DFT results

PBE+D3(BJ) gives In$_{2}$Ga$_{2}$SSe$_{3}$ (R3m) ((0001) biaxial strain, ε = +0.8%) a lattice parameter a of 3.882 Å, a lattice parameter c of 48.18 Å, a D$_{calc}$ of 5.054 g cm⁻³, a mean distance to the closest neighbouring atom of 2.550 Å, a shortest Se nearest-neighbour distance of 2.511 Å and a longest Se bond length in the first coordination shell of 2.628 Å. HSE06@PBE gives ordered CdS$_{0.75}$Te$_{0.25}$ (Cm) (at 4 GPa) a calculated minimum direct band gap of 1.244 eV. PBE predicts that In$_{2}$Ga$_{3}$PSb$_{4}$ (R3m) ((10$\bar{1}$0) biaxial strain, ε = -1%) has a relative change in the (10$\bar{1}$0) interplanar spacing of 0.741 %. LDA gives Hf2TiCN2 (Imm2) an electronic density of states near the Fermi level (within about 0.2 eV) of 0.321 states/eV per atom. WC gives lead calcium ruthenium oxide (PbCaRu$_{2}$O$_{6}$) (I$\bar{4}$2m) a net spin moment of 0.33 Bohr magnetons per atom. WC gives hafnium zirconium titanium oxide (HfZr$_{2}$TiO$_{8}$) (C222) (C222 atomic arrangement with 50% mixed pairs) (remark: doubtful: it includes the strain energy of another functional's geometry) a total energy minus that of the C222 configuration in which 100% of pairs are unlike of 0.948 meV per atom. GFN1-xTB (tight binding) gives indium gallium arsenide (InGa$_{2}$As$_{3}$) (P3m1) ((10$\bar{1}$0) biaxial strain, ε = +1.6%) a lowest zone-center optical phonon frequency (negative if imaginary) of 28.70 cm⁻¹. PET-MAD-S 1.6 (machine-learned potential) predicts that Na$_{2}$V$_{3}$S$_{6}$Te (P$\bar{6}$2m) has a VRH shear modulus G of 30.64 GPa, a Hill-averaged Young's modulus of 79.40 GPa, a C$_{11}$ of 151.8 GPa, a C$_{12}$ of 44.26 GPa, a C$_{13}$ of 9.55 GPa and a C$_{33}$ of 154.8 GPa. PBE predicts that paraelectric LiNbO$_{3}$ has a calculated minimum direct band gap of 2.703 eV. When LiNbO3 (R3c) is measured, the smallest direct gap is 3.8 eV (single crystal, optical absorption). PET-OMat-S (machine-learned potential) predicts that MnFeCo$_{6}$ intermetallic (P4/mmm) has an E$_{f}$ of 0.04 eV per atom. PBE predicts that La2ScYO6 (P4/mmm) has a D$_{calc}$ of 5.684 g cm⁻³, a mean distance to the closest neighbouring atom of 2.237 Å, a lattice parameter a of 4.210 Å, a lattice parameter c of 8.369 Å and an average Y-site bond length (6 nearest neighbors) of 2.129 Å. GFN1-xTB (tight binding) gives ordered Si$_{0.3}$Ge$_{0.7}$ (R3m) a lowest zone-center optical phonon frequency (negative if imaginary) of 40.80 cm⁻¹. LDA gives a nanosheet of WSSe (remark: doubtful) an ionisation energy of 6.03 eV. PET-OMat-S (machine-learned potential) gives ordered AlP$_{0.375}$As$_{0.625}$ (Amm2) a lowest zone-center optical phonon frequency (negative if imaginary) of 75.98 cm⁻¹. PBE gives gold lanthanum telluride (AuLaTe$_{2}$) (R$\bar{3}$m) an E$_{f}$ of -0.78 eV per atom. r²SCAN predicts that copper chromium oxide (CuCrO$_{2}$) (C2/m) ([001] axis strained by +2.4%, remaining dimensions unchanged) (remark: doubtful: the k-points may have missed a band edge, or a crossing of bands) has a calculated electronic band gap of 1.85 eV. When unstrained CuCrO2 (R-3m) is measured, the band gap is 3.2 eV.